{"formula": "MgAl2S2Se2", "sg": "R-3m", "case": "In substituting for Mg, under -2.4% of biaxial strain in the (0001) plane (on the ordered crystal's own axes), 1 in 4", "xc": "PBE+D3(BJ)", "remark": "doubtful: the moment doesn't fit the electron count, so bands are partly filled on this k-mesh", "net spin moment of the cell [μB]": 0.539, "largest spin moment on one atom [μB]": 0.111}
{"formula": "SiO2 (silicon dioxide)", "sg": "I-4m2, tetragonal", "case": "Ag atom occupying a Si lattice site (site 1 of 2), doped with 10% silver", "xc": "PBEsol", "net spin moment of the cell [μB]": 1, "largest spin moment on one atom [μB]": 0.139}
{"formula": "wurtzite CdS", "sg": "P63mc", "case": "As substituting for S, 1 in 24", "xc": "LDA", "remark": "doubtful", "net spin moment of the cell [μB]": 0.000, "largest spin moment on one atom [μB]": 0.000}
{"formula": "B20 cobalt monosilicide", "case": "neutral Si vacancy defect, periodic cell with 32 atoms", "xc": "PBE", "remark": "doubtful: the moment doesn't fit the electron count, so bands are partly filled on this k-mesh", "net spin moment of the cell [μB]": 3.649, "largest spin moment on one atom [μB]": 0.373}
{"formula": "MgZn3O4", "sg": "Pm, monoclinic", "case": "N atom occupying an O lattice site (site 3 of 4), doped with 12.5% nitrogen", "xc": "PBEsol", "net spin moment of the cell [μB]": 0.955, "largest spin moment on one atom [μB]": 0.351}
{"formula": "TiO2", "sg": "Cmmm", "case": "Bi substituting for Ti (site 2 of 2), under +3% of biaxial strain in the (110) plane, 1 in 8", "xc": "PBE", "remark": "doubtful", "net spin moment of the cell [μB]": 0.498, "largest spin moment on one atom [μB]": 0.162}
{"formula": "Sn3Ge2SiN8", "sg": "Imm2, orthorhombic", "case": "Bi atom occupying a Ge lattice site, substituted fraction x = 1/4", "xc": "r²SCAN", "remark": "doubtful", "net spin moment of the cell [μB]": 0.183, "largest spin moment on one atom [μB]": 0.032}
{"formula": "LuSi2NbO8", "sg": "I-4m2", "case": "B substituting for Si (site 2 of 2), 1 in 6", "xc": "PBEsol", "net spin moment of the cell [μB]": 0.999, "largest spin moment on one atom [μB]": 0.162}
{"formula": "fluorite calcium fluoride", "case": "S atom occupying a F lattice site, substituted fraction x = 1/32", "xc": "r²SCAN", "net spin moment of the cell [μB]": 1, "largest spin moment on one atom [μB]": 0.609}
{"formula": "Y2ScInN4", "sg": "I-4m2, tetragonal", "case": "Si atom occupying a N lattice site (next to 1 In, 2 Sc and 3 Y), substituted fraction x = 1/16", "xc": "r²SCAN", "remark": "doubtful: the moment doesn't fit the electron count, so bands are partly filled on this k-mesh", "net spin moment of the cell [μB]": 0.556, "largest spin moment on one atom [μB]": 0.096}
{"formula": "NaLiO", "sg": "P6_3/mmc, hexagonal", "case": "neutral Li vacancy defect, periodic cell with 24 atoms", "xc": "PBE", "remark": "doubtful: the moment doesn't fit the electron count, so bands are partly filled on this k-mesh", "net spin moment of the cell [μB]": 0.884, "largest spin moment on one atom [μB]": 0.240}
{"formula": "3R graphite (carbon)", "case": "substitutional F, substituted fraction x = 1/32", "xc": "LDA", "remark": "doubtful: the moment doesn't fit the electron count, so bands are partly filled on this k-mesh", "net spin moment of the cell [μB]": 0.708, "largest spin moment on one atom [μB]": 0.115}
{"formula": "Heusler FeCo2In", "case": "Ni atom occupying a Co lattice site, substituted fraction x = 1/16", "xc": "PBEsol", "net spin moment of the cell [μB]": 41.11, "largest spin moment on one atom [μB]": 2.822}
{"formula": "stannite-type CCdTS", "case": "neutral Cd vacancy defect, periodic cell with 32 atoms", "xc": "r2SCAN+rVV10", "remark": "doubtful: the moment doesn't fit the electron count, so bands are partly filled on this k-mesh", "net spin moment of the cell [μB]": 0.889, "largest spin moment on one atom [μB]": 0.056}
{"formula": "InGaSSe", "sg": "P3m1, trigonal", "case": "Sb atom occupying a S lattice site (next to 3 Ga), doped with 12.5% antimony", "xc": "LDA", "remark": "doubtful: the moment doesn't fit the electron count, so bands are partly filled on this k-mesh", "net spin moment of the cell [μB]": 0.550, "largest spin moment on one atom [μB]": 0.060}
{"formula": "SnGeSi4N8", "sg": "Pm, monoclinic", "case": "C atom occupying a N lattice site (site 3 of 8), substituted fraction x = 1/16", "xc": "PBE", "net spin moment of the cell [μB]": 0.999, "largest spin moment on one atom [μB]": 0.360}
{"formula": "Sc2In2AlN5", "sg": "C2/m", "case": "neutral N vacancy (next to 2 In and 4 Sc), 30-atom cell", "xc": "r²SCAN", "remark": "doubtful", "net spin moment of the cell [μB]": 0.331, "largest spin moment on one atom [μB]": 0.039}
{"formula": "Sc4Al3N7", "sg": "Immm, orthorhombic", "case": "C atom occupying a N lattice site (next to 6 Al), doped with 14.3% carbon", "xc": "PBEsol", "remark": "doubtful", "net spin moment of the cell [μB]": 0.250, "largest spin moment on one atom [μB]": 0.079}
{"formula": "SiC", "sg": "I-4m2", "case": "In substituting for Si, under -1.2% of biaxial strain in the (001) plane, 1 in 16", "xc": "mBJ", "remark": "doubtful: the moment doesn't fit the electron count, so bands are partly filled on this k-mesh", "net spin moment of the cell [μB]": 0.879, "largest spin moment on one atom [μB]": 0.084}
{"formula": "Ge3Si3N8", "sg": "P31c", "case": "neutral H interstitial, 28-atom cell", "xc": "LDA", "remark": "doubtful", "net spin moment of the cell [μB]": 0.000, "largest spin moment on one atom [μB]": 0.000}
{"formula": "O3-NaCoO2", "sg": "R-3m", "case": "neutral Co vacancy, 28-atom cell", "xc": "r²SCAN", "net spin moment of the cell [μB]": 3, "largest spin moment on one atom [μB]": 0.341}
{"formula": "O3-NaRhO2", "case": "neutral Na vacancy defect, (0001)-oriented, in-plane biaxial strain of -3%, supercell size 28 atoms", "xc": "PBEsol", "net spin moment of the cell [μB]": 0.996, "largest spin moment on one atom [μB]": 0.105}
{"formula": "wurtzite boron nitride", "case": "C atom occupying a N lattice site, substituted fraction x = 1/24", "xc": "PBEsol", "remark": "doubtful", "net spin moment of the cell [μB]": 0.310, "largest spin moment on one atom [μB]": 0.048}
{"formula": "Zn2SSe", "sg": "P-4m2, tetragonal", "case": "neutral Zn on the S site, periodic cell with 32 atoms", "xc": "revTPSS", "remark": "doubtful", "net spin moment of the cell [μB]": 1.997}
{"formula": "SiGe3O8", "sg": "C2, monoclinic", "case": "B atom occupying a Si lattice site, substituted fraction x = 1/4", "xc": "PBEsol", "net spin moment of the cell [μB]": 1, "largest spin moment on one atom [μB]": 0.205}
{"formula": "PbSn3O8", "sg": "Cmmm, orthorhombic", "case": "neutral Sn vacancy defect (site 2 of 2), periodic cell with 24 atoms", "xc": "PBEsol", "net spin moment of the cell [μB]": 3.998, "largest spin moment on one atom [μB]": 0.444}
{"formula": "Mo2S3Se", "case": "P substituting for S (site 2 of 3) in a sheet, 8.33% P", "xc": "PBEsol", "remark": "doubtful: the moment doesn't fit the electron count, so bands are partly filled on this k-mesh", "net spin moment of the cell [μB]": 0.595, "largest spin moment on one atom [μB]": 0.071}
{"formula": "Ga4Se3S", "sg": "P3m1, trigonal", "case": "Br atom occupying a S lattice site, substituted fraction x = 1/4", "xc": "PBE+D4", "remark": "doubtful: the moment doesn't fit the electron count, so bands are partly filled on this k-mesh", "net spin moment of the cell [μB]": 0.556, "largest spin moment on one atom [μB]": 0.115}
{"formula": "Mo2S3Te", "sg": "P3m1, trigonal", "case": "Sb atom occupying a Te lattice site, substituted fraction x = 1/4", "xc": "LDA", "remark": "doubtful", "net spin moment of the cell [μB]": 0.002, "largest spin moment on one atom [μB]": 0.000}
{"formula": "Ga4TeSe3", "sg": "P3m1, trigonal", "case": "Br atom occupying a Se lattice site (site 6 of 6), substituted fraction x = 1/18", "xc": "PBE+D3(BJ)", "remark": "doubtful", "net spin moment of the cell [μB]": 0.121, "largest spin moment on one atom [μB]": 0.009}
{"formula": "Cs2PtC2", "sg": "P-3m1, trigonal", "case": "Au atom occupying a Pt lattice site, substituted fraction x = 1/6", "xc": "r²SCAN", "remark": "doubtful", "net spin moment of the cell [μB]": 0.993}
{"formula": "GeSe", "case": "Al substituting for Ge in a sheet, 25% Al", "xc": "HSE06", "remark": "doubtful", "net spin moment of the cell [μB]": 0.111, "largest spin moment on one atom [μB]": 0.027}